[DFT-r2SCAN] BaAu2GaSn (space group P4/nmm): imaginary part of the interband dielectric function at 3 eV = 7.3, imaginary part of the interband dielectric function at 5 eV = 6.4
[DFT-HSE06] triclinic NaMnGe₂Cl₈ (space group P-1): theoretical lowest direct bandgap = 1.24 eV
[DFT-r2SCAN] tetragonal Mg₁₂ZnIn₃ (space group P4/mmm): width of the hyperbolic frequency range = 0.00 eV, mean interband ε″ (800–2500 nm) = 50
[r2SCAN+rVV10] triclinic C₁₀H₈CuN₂O₆PV (space group P-1): electric field gradient V_zz at Cu = -10.1 ×10²¹ V/m², asymmetry parameter of the electric field gradient at Cu = 0.10, modulus of the copper nuclear quadrupole coupling e²Qq/h = 53.8 MHz, highest NQR transition frequency for Cu = 27.0 MHz, electric field gradient V_zz at V = -4.12 ×10²¹ V/m², asymmetry parameter of the electric field gradient at V = 0.33
[DFT-r2SCAN] orthorhombic ScRuRhAl (space group Pmmm): mean interband ε″ (800–2500 nm) = 20
[r2SCAN+U] triclinic CaFeP₂O₇ (space group P-1): elastic tensor component C24 = -5.4 GPa, elastic tensor component C25 = 6.0 GPa, elastic tensor component C26 = -2.1 GPa, elastic tensor component C34 = -3.1 GPa, elastic tensor component C35 = -13.8 GPa, elastic tensor component C36 = -8.5 GPa
[r2SCAN+SOC] tetragonal YCuMg₃₀O₃₂ (space group P4/mmm): VB spin splitting = 0.00 meV, k-linear spin-splitting coefficient of the valence band = 0.00 eV Å, spin-splitting energy ΔE (CB) = 0.00 meV, spin-splitting strength α in the conduction band = 0.00 eV Å
[DFT-r2SCAN] orthorhombic Zr₆NbRh₅ (space group Immm): mean Bader basin volume V_Bader of Zr = 14.0 Å3, mean Bader basin volume V_Bader of Nb = 20.0 Å3, mean Bader basin volume V_Bader of Rh = 22.2 Å3
[r2SCAN+U] tetragonal Li₂MnSnO₄ (space group I-4m2): CBM effective mass = 0.41 m0
[DFT-r2SCAN] tetragonal Y₂Ru₂In (space group P4/mbm): Y-4d N(E_F) per eV per Y atom = 0.36, Ru-4d N(E_F) per eV per Ru atom = 0.80, In-5s N(E_F) per eV per In atom = 0.023, In-5p N(E_F) per eV per In atom = 0.29
[DFT-r2SCAN] cubic CaYCuGa (space group F-43m): incompressibility = 59 GPa
[DFT-r2SCAN] NaLaHgF6 (space group P3): m_e* (∥ ab) = 0.77 m0, m_e* along c = 0.61 m0